With r2SCAN meta-GGA, we obtain for Sc2SiS [Cmcm] a total magnetic moment per atom of 0.00 μB per atom.

Calculations on a copper substitutional on cadmium in Cd2Ge2AsP3 [C2] with r2SCAN, against HSE06's band edges yield an acceptor energy level EA measured from the top of the valence band of 0.05 eV and a deepest defect energy level (above the VBM or below the CBM, whichever is closer) of 0.05 eV.

Calculations on MnNiAg2O4 [P2/m] (start: HSE06) with G₀W₀@HSE06 yield a HSE06+G0W0 band gap of 1.82 eV, a minimum spin-conserving direct band gap (HSE06+G0W0) of 1.83 eV, an exchange splitting of the conduction band minimum from G0W0 on top of HSE06 of 0.00 eV and a valence band edge spin splitting (HSE06+G0W0) of 0.00 eV.

With r2SCAN meta-GGA, we obtain for the Ta3ZrN6 (130) surface [Pmc21] a surface energy γ of 1.69 J m⁻².

With r2SCAN+D4, we obtain for GeAs2Se4 [R-3m] an average volume per atom of 22.8 A^3/atom.

With HSE06 hybrid DFT, we obtain for scheelite SrWO4 [I41/a] a calculated direct band gap of 6.07 eV and a calculated energy gap including spin-orbit interaction of 6.03 eV.

With r2SCAN+rVV10, we obtain for potassium trivanadate [P21/m] a ΔHf of -2.56 eV atom⁻¹.

With r2SCAN meta-GGA, we obtain for the Sc2SeS2 (010) surface [Immm] a surface energy γ of 0.45 J m⁻².